DFT results

formula; symmetry; case; theory; substitutional energy [eV]
orthorhombic Ca2Zn7In; C222; Li_Zn (site 3 of 5), 1 in 21; r²SCAN+D3(BJ); -0.06
orthorhombic Ba5InGa2; Fmmm; Zn_Ga, 1 in 8; DFT-PBEsol; 0.59